Crystal	Symmetry	Case	Method	Frequency at which the normalised accumulated lattice thermal conductivity reaches 50% [cm^-1]	Frequency at which the normalised accumulated lattice thermal conductivity reaches 90% [cm^-1]
SrYAgTe3	No. 11	temp. 300 K	r2SCAN+rVV10	30	103
Ag2CdGeS4	No. 33	temp. 300 K	DFT-r2SCAN	19	82
InP2S6	R3	at 600 K	r2SCAN+rVV10	34	64
β-vanadyl sulfate	-	temp. 300 K	r2SCAN+U	77	361
CsHoSiS4	P212121	at 600 K	r2SCAN+rVV10	39	146
Ho2CuGe4O12	No. 2	temp. 600 K	DFT-r2SCAN	53	235
WMoTe2Se2	No. 156	temp. 600 K	r2SCAN+rVV10	55	102
BaMn2Bi2	I4/mmm	at 300 K	r2SCAN+rVV10	36	82
half-Heusler ErAuSn	F-43m	at 600 K	DFT-r2SCAN	45	114
neodymium disulfide (NdS2)	No. 14	temp. 300 K	DFT-r2SCAN	53	134
MgTiNi2Bi2	No. 122	temp. 300 K	DFT-r2SCAN	53	89
GaMoF6	R-3	at 300 K	r2SCAN+U	63	157
HfFeRuGe	No. 216	temp. 600 K	DFT-r2SCAN	92	201
SrLa2ZrO6	No. 146	temp. 600 K	DFT-r2SCAN	47	116
Ba3Ca2Si2N6	No. 15	temp. 600 K	DFT-r2SCAN	48	256
BaCr2O4	Pmmn	at 600 K	r2SCAN+U	153	294
SrCaSb	I4/mmm	at 600 K	r2SCAN+rVV10	60	165
alpha-sodium ferrite	-	temp. 600 K	r2SCAN+U	122	265
Ba3PtS2	No. 71	temp. 300 K	r2SCAN+rVV10	37	84
Yb2CuGe4O12	P-1	at 600 K	DFT-r2SCAN	53	226
BaCo2Si2O7	No. 15	temp. 600 K	r2SCAN+U	39	174
Cu2ZnSiTeS3	No. 8	temp. 600 K	DFT-r2SCAN	36	60
ErCu3Fe4O12	No. 204	temp. 300 K	r2SCAN+U	165	529
Ga2GeO4	No. 40	temp. 600 K	DFT-r2SCAN	49	153